transition-state theory on HSE06-D3(BJ)//r²SCAN+rVV10 gives the reaction MoCl5 → MoCl4* + Cl* at a full inhibitor layer of butanethiol (bound by BuSH + OH* → C4H9S* + H2O; 5.8 per nm²) on hydroxylated hexagonal La2O3(0001), with 10.0 OH per nm² (1.20 nm² cell, gas at 10 Pa) (remark: not checked against measurements; a structure isn't fully relaxed; a surface atom is drawn up, over an unknown barrier; from a constrained structure, not a true saddle; its electronic state is in doubt; the slab has a lower form; the surface has many forms, and lower ones may exist; with estimated vibrations) a log k (base 10, k in s⁻¹) for the surface reaction from the adsorbed state at 400 °C of -15.6.
transition-state theory on optB88-vdW//r²SCAN+rVV10 predicts that the reaction HfCp2Me2 → Hf(C5H5)2Me* + Me* (HfCp2Me2 = bis(cyclopentadienyl)dimethylhafnium) at a full inhibitor layer of butanethiol (bound by BuSH → C4H9S* + ½ H2; 6.1 per nm²), less one molecule per cell, on Cu(111) (clean surface) (A = 1.48 nm², P = 10 Pa) (remark: not checked against measurements; from a constrained structure, not a true saddle; with estimated vibrations) has a log k (base 10, k in s⁻¹) for the surface reaction from the adsorbed state at 250 °C of -26.3.
transition-state theory on optB88-vdW//r²SCAN+rVV10 gives the reaction [C6H5N]H* + Ru(EtCp)2 → [C6H5N]Ru(EtCp)* + EtCpH (Ru(EtCp)2 = bis(ethylcyclopentadienyl)ruthenium) at a full inhibitor layer of aniline (bound by aniline → C6H6N* + ½ H2; 3.9 per nm²) on molybdenum (110) surface with an ordered (2×1) oxygen adlayer in three-fold hollows at half-monolayer coverage (A = 1.82 nm², P = 10 Pa) (remark: not checked against measurements; from a constrained structure, not a true saddle; with estimated vibrations) a log k (base 10, k in s⁻¹) for the surface reaction from the adsorbed state at 250 °C of -41.3.
transition-state theory on rev-vdW-DF2//r²SCAN+rVV10 gives the reaction MoOCl4 → MoOCl3* + Cl* (opening one of the surface's Si-Ge bonds) on Si$_{0.5}$Ge$_{0.5}$(100) with Si–Ge dimers each carrying OH on the Si and H on the Ge, the OH alternating sides along the row (A = 1.22 nm², P = 10 Pa) (remark: this method missed its lab check on sticking probabilities; a lower path may exist; an electron probably moves on adsorption; one random arrangement of the alloy; the saddle covers only part of the step; the saddle may be that of another motion; with estimated vibrations) a log k (base 10, k in s⁻¹) for the surface reaction from the adsorbed state at 250 °C of -1.1.
transition-state theory on HSE06-D3(BJ)//r²SCAN+rVV10 predicts that the reaction O-[C6H15Si]* + HfCl4 → O-HfCl3* + [C6H15Si]Cl at a full inhibitor layer of butyl(dimethylamino)dimethylsilane (bound by SiMe2(nBu)(NMe2) + H* → SiC6H15* + C2H7N; 2.5 per nm²) on amorphous HfO2 with 6.7 OH per nm² (1.19 nm² cell, gas at 10 Pa) (remark: not checked against measurements; one patch of a glass that a learned potential made; with estimated vibrations) has a log k (base 10, k in s⁻¹) for the surface reaction from the adsorbed state at 250 °C of -8.6.
transition-state theory on optB88-vdW//r²SCAN+rVV10 predicts that the reaction [C6H5O]* + Ru(tmm)(CO)3 → [C6H5O]Ru(tmm)(CO)2* + CO (Ru(tmm)(CO)3 = tricarbonyl(trimethylenemethane)ruthenium) at a full inhibitor layer of phenol (bound by phenol → C6H5O* + ½ H2; 2.5 per nm²) on Ru(0001) (clean surface) (A = 1.57 nm², P = 10 Pa) (remark: not checked against measurements; with estimated vibrations) has a log k (base 10, k in s⁻¹) for the surface reaction from the adsorbed state at 250 °C of -3.3.
transition-state theory on optB88-vdW//r²SCAN+rVV10 predicts that the reaction HfCl4 → HfCl3* + Cl* at a full inhibitor layer of (dimethylamino)trimethylsilane (bound by SiMe3(NMe2) → SiC3H9* + C2H6N*; 0.7 per nm²) on dehydrated surface of amorphous SiO$_2$ bearing strained, exposed Si centers and 1.4 free OH groups per square nanometer (A = 1.45 nm², P = 10 Pa) (remark: not checked against measurements; one patch of a glass that a learned potential made; the slab has a lower form; with estimated vibrations) has a log k (base 10, k in s⁻¹) for the surface reaction from the adsorbed state at 250 °C of 4.8.
transition-state theory on optB88-vdW//r²SCAN+rVV10 predicts that the reaction Mo(CO)6 → Mo(CO)5* + CO* at a full inhibitor layer of acetic acid (bound by AcOH → C2H3O2* + ½ H2; 5.6 per nm²) on bare TiN(100) (1.78 nm² cell, gas at 10 Pa) (remark: not checked against measurements; with estimated vibrations) has a log k (base 10, k in s⁻¹) for the surface reaction from the adsorbed state at 250 °C of -4.8.
transition-state theory on optB88-vdW//r²SCAN+rVV10 predicts that the reaction PCl3 → PCl2* + Cl* on Ge(100)-2×1:H, with a single H on every dimer atom (A = 1.28 nm², P = 10 Pa) (remark: r2SCAN+rVV10 missed its lab check on sticking probabilities; a structure isn't fully relaxed; an approximate top, which may be no true saddle; other bonds change too; the saddle may be that of another motion) has a log k (base 10, k in s⁻¹) for the surface reaction from the adsorbed state at 250 °C of 0.2.
transition-state theory on rev-vdW-DF2//r²SCAN+rVV10 gives the reaction F* + Hf(NEtMe)4 → NEtMe* + HfF(NEtMe)3 (Hf(NEtMe)4 = tetrakis(ethylmethylamido)hafnium) on non-crystalline Si$_3$N$_4$ with areal densities of 4.3 F and 4.3 NH per square nanometre (A = 1.16 nm², P = 10 Pa) (remark: this method missed its lab check on sticking probabilities; crowded by its periodic images; its edge-sharing tetrahedra may be unusually reactive; one patch of a glass that a learned potential made; the slab has a lower form; with estimated vibrations) a log k (base 10, k in s⁻¹) for the surface reaction from the adsorbed state at 250 °C of 3.4.
transition-state theory on rev-vdW-DF2//r²SCAN+rVV10 predicts that the reaction Ru(EtCp)2 → C14H17Ru* + H* (by C-H scission; Ru(EtCp)2 = bis(ethylcyclopentadienyl)ruthenium) on bare Pnma-NiSi(010) (b < a, c) (A = 1.13 nm², P = 10 Pa) (remark: this method missed its lab check on sticking probabilities; a higher saddle may lie on the way; crowded by its periodic images; the adsorbed molecule has a nearly broken bond; the slab has a lower form; with estimated vibrations) has a log k (base 10, k in s⁻¹) for the surface reaction from the adsorbed state at 250 °C of 4.9.
transition-state theory on HSE06-D3(BJ)//r²SCAN+rVV10 predicts that the reaction Hf(MeCp)2Me(OMe) → Hf(MeCp)2(OMe)* + Me* (with one of the surface's OH pulled off it and onto the Hf in the product's settled form, so that the unit has no bond to the surface; Hf(MeCp)2Me(OMe) = methoxo(methyl)bis(methylcyclopentadienyl)hafnium) on amorphous InGaZnO$_4$ with 6.9 OH/nm² (A = 1.16 nm², P = 10 Pa) (remark: r2SCAN+rVV10 missed its lab check on sticking probabilities; one patch of a glass that a learned potential made; the slab has a lower form; with estimated vibrations) has a log k (base 10, k in s⁻¹) for the surface reaction from the adsorbed state at 250 °C of 6.8.
transition-state theory on r²SCAN+rVV10 predicts that the reaction Ru(EtCp)2 → Ru(EtCp)* + EtCp* (Ru(EtCp)2 = bis(ethylcyclopentadienyl)ruthenium) at a full inhibitor layer of acetic acid (bound by AcOH → C2H3O2* + ½ H2; 6.8 per nm²), less one molecule per cell, on Co(0001) (clean surface) (A = 1.47 nm², P = 10 Pa) (remark: not checked against measurements; from a constrained structure, not a true saddle; the inhibitors move aside, over an unknown barrier; with estimated vibrations) has a log k (base 10, k in s⁻¹) for the surface reaction from the adsorbed state at 250 °C of -29.1.
transition-state theory on r²SCAN+rVV10 predicts that the reaction [C6H13S]* + HfCp(NMe2)3 → NMe2* + [C6H13S]Hf(C5H5)(NMe2)2 (HfCp(NMe2)3 = (cyclopentadienyl)tris(dimethylamido)hafnium) at a full inhibitor layer of hexanethiol (bound by HexSH → C6H13S* + ½ H2; 6.1 per nm²) on bare W(110) (1.48 nm² cell, gas at 10 Pa) (remark: not checked against measurements; from a constrained structure, not a true saddle; with estimated vibrations) has a log k (base 10, k in s⁻¹) for the surface reaction from the adsorbed state at 250 °C of -126.9.
transition-state theory on rev-vdW-DF2//r²SCAN+rVV10 predicts that the reaction O-H* + Hf(NO3)4 → O-Hf(NO3)3* + HNO3 on model of the native oxide film on cobalt, wurtzite CoO(0001) with bridging OH at a surface density of 5.7 nm⁻² (A = 1.40 nm², P = 10 Pa) (remark: this method missed its lab check on sticking probabilities; a lower path may exist; includes a rearrangement of the surface; the adsorbed molecule has a nearly broken bond; this method nearly closes the oxide's gap; with estimated vibrations) has a log k (base 10, k in s⁻¹) for the surface reaction from the adsorbed state at 250 °C of -0.2.
transition-state theory on rev-vdW-DF2//r²SCAN+rVV10 gives the reaction Ru(PhEt)(Et-chd) → Ru(PhEt)* + Et-chd (Ru(PhEt)(Et-chd) = (1-ethyl-1,4-cyclohexadiene)(ethylbenzene)ruthenium) on amorphous Si$_2$N$_2$O with surface coverages of 1.7 nm⁻² for NH$_2$, 3.4 nm⁻² for OH and 3.4 nm⁻² for NH (A = 1.18 nm², P = 10 Pa) (remark: this method missed its lab check on sticking probabilities; a lower path may exist; an upper limit; from a constrained structure, not a true saddle; its edge-sharing tetrahedra may be unusually reactive; one patch of a glass that a learned potential made; the slab has a lower form; with estimated vibrations) a log k (base 10, k in s⁻¹) for the surface reaction from the adsorbed state at 250 °C of -13.2.